First-principles data

formula & symmetry & case & method & remark & result \\
\hline
orthorhombic lithium metasilicate (Li$_2$SiO$_3$) & Cmc2$_1$ & (110)-oriented surface, thickness t = 9.3 Å & revTPSS & - & E$_{vac}$ − E$_{CBM}$ 1.19 eV \\
NiAu$_2$Zn intermetallic & - & slab model of the (110) surface, t ≈ 8 Å, outermost Au atoms replaced with Pd & WC & doubtful & density of states within about 0.2 eV of the Fermi energy 0.607 states/eV per atom \\
tetragonal titanium vanadium germanide Ti$_2$VGe$_2$(100) slab & P4/mbm & thickness t = 13.1 Å & r2SCAN & - & WF 4.01 eV \\
triclinic tantalum vanadium molybdenum carbide Ta$_4$VMoC$_4$ & P$\bar{1}$ & Zr dopant on a Ta site (site 2 of 2), 1 of 12 replaced & r2SCAN+SOC & - & density of states within about 0.4 eV of the Fermi energy 0.522 states/eV per atom \\
monoclinic copper germanium sulfide (Cu$_2$GeS$_3$) & Cm & - & rev-vdW-DF2 & - & density of states within about 0.4 eV of the Fermi energy 0.132 states/eV per atom \\
rhombohedral lanthanum ruthenium silicide La$_2$RuSi & R3m & - & HSE06 & - & theoretical bandgap 0.00 eV \\
tetragonal calcium gold antimonide Ca$_4$Au$_3$Sb & I4/mmm & - & mBEEF & - & density of states within about 0.4 eV of the Fermi energy 0.428 states/eV per atom \\
tetragonal ordered Ba$_{0.25}$Sr$_{0.75}$RhCoSn$_2$ & I4mm & - & r2SCAN & - & ρ 7.744 g cm⁻³; mean nearest-neighbour distance 2.751 Å; lattice parameter a 6.413 Å; cell length c 20.82 Å; average nearest-neighbor distance around Ba (CN = 18) 3.523 Å; average nearest-neighbor distance around Sr (CN = 18) 3.500 Å \\
SrAu2Ga2Sn & - & (11-20) film, about 9 Å thick, with Cd for the outermost Au & OFR2 & - & WF 3.68 eV \\
RhPd14Ag & Amm2 & - & optPBE-vdW & - & density of states within about 0.4 eV of the Fermi energy 1.699 states/eV per atom; largest on-site spin moment 0.000 μ_B \\
Au5Sb3 & Pmm2 & neutral Au-on-Sb antisite (site 3 of 3), 32-atom cell, Au-rich & TM & doubtful: it includes the strain energy of another functional's geometry & ΔE$_f$ 0.71 eV \\
rhombohedral palladium gold tin antimonide Pd$_3$AuSn$_2$Sb$_6$ & R$\bar{3}$ & Cd dopant on a Pd site, 1 of 6 replaced & r2SCAN & - & substitution energy E$_{sub}$ 1.57 eV \\
cubic manganese iridium cobalt germanide MnIrCoGe & F$\bar{4}$3m & Sn dopant on a Ge site, Sn doping level: 25% & PBEsol & - & lattice parameter a 5.940 Å; average distance from the impurity site to the 8 nearest atoms 2.641 Å; relative change in volume per atom 3.017 % \\
Y5SbBi4 & Immm & (100) surface, 8.8 Å film & PBEsol & - & surface energy γ 1.05 J/m^2 \\
monoclinic In$_2$Ga$_4$PAs$_5$ & Cm & neutral As vacancy defect (site 2 of 5), vs. pure elements, 36 atoms/cell & LDA & doubtful: it includes the strain energy of another functional's geometry & ΔE$_f$ 3.37 eV \\
monoclinic Mg$_2$Ga$_2$Al$_3$ intermetallic & C2/m & (010)-oriented surface, thickness t = 10.1 Å & r2SCAN & - & mean nearest-neighbour distance 2.651 Å; geometric slab thickness excluding atomic radii 8.453 Å; minimum atomic pair distance r$_{min}$ 2.515 Å \\
rhombohedral graphite (carbon) & - & P substitutional, 1 of 50 replaced & r2SCAN+rVV10 & doubtful: the k-mesh, or the interpolation on it, may be too coarse & relative change in volume per atom 4.596 % \\
TaW3MoN5 & P3m1 & neutral W-on-Mo antisite, 40-atom cell, from the pure elements & HSE06 & doubtful: it includes the strain energy of another functional's geometry & ΔE$_f$ 0.38 eV \\
monoclinic palladium platinum selenide PdPtSe$_4$ & P2$_1$/c & - & MACE-MPA-0 (machine-learned potential) & - & Voigt–Reuss–Hill shear modulus 26.67 GPa; VRH-averaged elastic modulus E 72.00 GPa; ν (Hill average) 0.350; polycrystalline longitudinal sound velocity 3.688 km s⁻¹; polycrystalline transverse sound velocity 1.773 km s⁻¹; θ$_D$ from elastic constants 218.1 K \\
cubic ZrAu$_2$Ga intermetallic & Fm$\bar{3}$m & (110)-oriented surface, thickness t = 7.0 Å & r2SCAN & - & WF 4.41 eV \\
Sc2Mn2CSi2 & I4/mmm & neutral Sc interstitial, 35-atom cell & r2SCAN & - & spin polarisation near the Fermi level 3.90 % \\
tetragonal RhCo$_2$Ni$_3$Al$_6$ intermetallic & P4/mmm & neutral Ni vacancy defect (site 1 of 2), vs. pure elements, 48 atoms/cell & BEEF-vdW & doubtful: it includes the strain energy of another functional's geometry & ΔE$_f$ 1.19 eV \\
monoclinic Sc$_6$PTe$_3$Se$_2$ & C2/m & Y dopant on a Sc site (site 2 of 2), 1 of 18 replaced & HSE06 & - & density of states within about 0.4 eV of the Fermi energy 0.344 states/eV per atom \\
LaHfAu2Ga2 & P-6m2 & - & SG4 & doubtful: it includes the strain energy of another functional's geometry & heat of formation -0.70 eV/atom \\